DFT results

Task: estimate the r²SCAN+rVV10 result for the (100) surface of BiInSe (space group Pnma) (atoms: as cut).
Answer: semilocal IP 5.02 eV and χ (semilocal DFT) 4.18 eV

Task: estimate the the study of doping limits (r²SCAN, against HSE06's band edges) result for pirquitasite (SnZnAg$_{2}$S$_{4}$) (space group No. 82).
Answer: n-type doping limit (E$_{CBM}$ − E$_{F}$) 0.14 eV and p-type doping limit relative to the valence band maximum 0.14 eV

Task: estimate the r²SCAN result for hexagonal Au$_{6}$CaGe$_{2}$ (space group No. 191).
Answer: mean atomic volume 21.8 Å³ per atom

Task: estimate the r²SCANh result for orthorhombic VCu$_{2}$CsSe$_{4}$ (space group No. 40).
Answer: computed minimum direct band gap 1.87 eV, theoretical density 4.82 g cm⁻³ and E$_{hull}$ (compound itself excluded from the hull) -25 meV/atom

Q: What does r²SCAN+rVV10 give for hexagonal Sr$_{3}$SbBO$_{3}$ (space group No. 194)?
A: The heat of formation is -2.62 eV per atom.

Q: What does HSE06 give for tetragonal ordered Mg$_{0.25}$Cd$_{0.25}$Zn$_{0.5}$Te (space group No. 121)?
A: The computed minimum direct band gap is 2.24 eV and the computed band gap including spin-orbit coupling is 1.94 eV.

Q: What does G0W0 from r²SCAN, before the exciton give for GaOF (space group P41212)?
A: The computed QP gap E$_{g}$ (G₀W₀, no e–h interaction) is 6.38 eV.

Task: estimate the r²SCAN result for ScAsS (space group Pnma).
Answer: bulk elastic modulus 96 GPa